Computed values

Within GFN1-xTB (tight binding), β-Sn (I4_1/amd) (+0.5% uniaxial strain along [001]) is found to have a lowest q = 0 optical phonon frequency ν_opt (minus sign if imaginary) of -57.42 cm⁻¹. Within hybrid DFT (HSE06), BaNiSn3 (I4mm) (-2% biaxial strain in the (001) plane) is found to have a lowest q = 0 optical phonon frequency ν_opt (minus sign if imaginary) of 75.40 cm⁻¹. Ag1 In1 La1 Sr1 (P4mm) was studied in hybrid DFT (HSE06), where its lowest q = 0 optical phonon frequency ν_opt (minus sign if imaginary) equals 72.58 cm⁻¹. Hf1 Se4 Sn1 (C2/m) was studied in r2SCAN+D3(BJ), where its lowest q = 0 optical phonon frequency ν_opt (minus sign if imaginary) equals 38.44 cm⁻¹. Within DFT (r2SCAN), Cs2 K1 Rb1 Se2 (P-4m2) (on the lattice of Cs2KRbTe2) is found to have a lowest q = 0 optical phonon frequency ν_opt (minus sign if imaginary) of 14.41 cm⁻¹, a mean clamped-ion dielectric constant of 3.082 and a directionally averaged long-wavelength refractive index of 1.756. Within DFT (r2SCAN), TiAu5 (Cmmm) (at 5 GPa) is found to have a lowest q = 0 optical phonon frequency ν_opt (minus sign if imaginary) of 57.10 cm⁻¹. Within N12, zinc-blende HgSe (-1% uniaxial strain along [111]) is found to have a lowest q = 0 optical phonon frequency ν_opt (minus sign if imaginary) of 117.6 cm⁻¹. Hf2 Se1 Te5 Zr1 (P3m1) (at 4 GPa) was studied in r2SCAN+D3(BJ), where its lowest q = 0 optical phonon frequency ν_opt (minus sign if imaginary) equals 27.37 cm⁻¹. Ga4 P3 Sb1 (Amm2) was studied in GFN1-xTB (tight binding), where its lowest q = 0 optical phonon frequency ν_opt (minus sign if imaginary) equals 35.78 cm⁻¹. Within hybrid DFT (HSE06), In1 K1 O2 (R-3m) is found to have a lowest q = 0 optical phonon frequency ν_opt (minus sign if imaginary) of 111.7 cm⁻¹. Within MACE-MPA-0 (machine-learned potential), Mg1 O1 (R3m) is found to have a lowest q = 0 optical phonon frequency ν_opt (minus sign if imaginary) of 101.3 cm⁻¹. Within DFT (PBEsol), Bi1 La6 Se12 (R-3) is found to have a lowest q = 0 optical phonon frequency ν_opt (minus sign if imaginary) of 41.87 cm⁻¹. Ba2 Rh2 Zn1 (R-3m) was studied in DFT (r2SCAN), where its lowest q = 0 optical phonon frequency ν_opt (minus sign if imaginary) equals 26.96 cm⁻¹. Within hybrid DFT (HSE06), Al1 V2 (Cmcm) (+3% biaxial strain in the (010) plane, other dimensions held) is found to have a lowest q = 0 optical phonon frequency ν_opt (minus sign if imaginary) of -155.4 cm⁻¹. Ba5 O15 Ta4 (P-3m1) (-0.8% uniaxial strain along [1-100]) was studied in PET-OMat-S (machine-learned potential), where its lowest q = 0 optical phonon frequency ν_opt (minus sign if imaginary) equals 57.90 cm⁻¹. Within DFT (PBEsol), V2Pd (P4/nmm) (at 4 GPa) is found to have a lowest q = 0 optical phonon frequency ν_opt (minus sign if imaginary) of 93.10 cm⁻¹. Within MACE-MPA-0 (machine-learned potential), Ni1 Pt1 (R-3m) is found to have a lowest q = 0 optical phonon frequency ν_opt (minus sign if imaginary) of 118.7 cm⁻¹. Cu1 F1 Sb1 Sr1 (P4/nmm) was studied in DFT (PBEsol), where its lowest q = 0 optical phonon frequency ν_opt (minus sign if imaginary) equals 68.49 cm⁻¹. Within DFT (PBEsol), Al1 As1 In2 P2 (I-4m2) (+1.6% biaxial strain in the (001) plane) is found to have a lowest q = 0 optical phonon frequency ν_opt (minus sign if imaginary) of 58.33 cm⁻¹, a mean κ_lat (T = 300 K) of 18.79 W/m·K, a lattice thermal conductivity κ⊥ (normal to c) at 300 K of 22.06 W/m·K and an isotopically pure lattice thermal conductivity κ_pure at 300 K, averaged over x, y and z of 18.82 W/m·K. full-Heusler TaRu2Al was studied in BLYP, where its lowest q = 0 optical phonon frequency ν_opt (minus sign if imaginary) equals 150.2 cm⁻¹. Nb1 Ta2 (I4/mmm) was studied in hybrid DFT (HSE06), where its lowest q = 0 optical phonon frequency ν_opt (minus sign if imaginary) equals 125.9 cm⁻¹. Within PET-OMat-S (machine-learned potential), Hf2 Ta1 W3 (P4/mmm) is found to have a lowest q = 0 optical phonon frequency ν_opt (minus sign if imaginary) of 58.73 cm⁻¹. Sc5Ni3 (P4/mmm) was studied in hybrid DFT (HSE06), where its lowest q = 0 optical phonon frequency ν_opt (minus sign if imaginary) equals 58.13 cm⁻¹. Pd2 Sr1 Zn1 (R-3m) was studied in hybrid DFT (HSE06), where its lowest q = 0 optical phonon frequency ν_opt (minus sign if imaginary) equals 73.92 cm⁻¹.